Simulation summary

With r2SCAN+U and HSE06, we obtain for VO(SeO3) [P21/c] a static dielectric constant of 8.6. With r2SCAN, we obtain for beta-K2AgF4 an rms displacement of K along the a axis at 298 K of 0.131 Å, an rms displacement of K along the b axis at 298 K of 0.144 Å, a √⟨u_c²⟩ of K at 298 K of 0.123 Å, an rms displacement of Ag along the a axis at 298 K of 0.115 Å, an rms displacement of Ag along the b axis at 298 K of 0.115 Å and a √⟨u_c²⟩ of Ag at 298 K of 0.117 Å.